CsHoS2 [R-3m] was studied in r²SCAN+rVV10, where its max. phonon frequency equals 295 1/cm, its frequency of the uppermost LO branch as q → 0 equals 295 1/cm, its phonon band center equals 154 1/cm, its Debye temperature Θ$_{D}$ based on the mean phonon frequency ⟨ω⟩ equals 296 K, its largest phonon DOS gap equals 34 1/cm and its vibrational zero-point energy equals 28.7 meV per atom. Within r²SCAN+rVV10, Br$_{5}$Eu$_{2}$Rb [No. 140] is found to have a max. phonon frequency of 158 1/cm, a frequency of the uppermost LO branch as q → 0 of 153 1/cm, a phonon band center of 90 1/cm, a Debye temperature Θ$_{D}$ based on the mean phonon frequency ⟨ω⟩ of 172 K, a largest phonon DOS gap of 0 1/cm and a vibrational zero-point energy of 16.7 meV per atom. hexagonal EuH$_{3}$O$_{3}$ was studied in DFT (r2SCAN) (remark: Force constants that were fitted to randomly displaced supercells do give a clearly imaginary mode, which these waves may have missed), where its max. phonon frequency equals 3802 1/cm, its frequency of the uppermost LO branch as q → 0 equals 3802 1/cm, its phonon band center equals 856 1/cm, its Debye temperature Θ$_{D}$ based on the mean phonon frequency ⟨ω⟩ equals 1643 K, its largest phonon DOS gap equals 2985 1/cm and its vibrational zero-point energy equals 159.3 meV per atom. FeMgO$_{4}$Sc [No. 74] was studied in r²SCAN+U, where its max. phonon frequency equals 710 1/cm, its frequency of the uppermost LO branch as q → 0 equals 705 1/cm, its phonon band center equals 379 1/cm, its Debye temperature Θ$_{D}$ based on the mean phonon frequency ⟨ω⟩ equals 726 K, its largest phonon DOS gap equals 0 1/cm and its vibrational zero-point energy equals 70.4 meV per atom.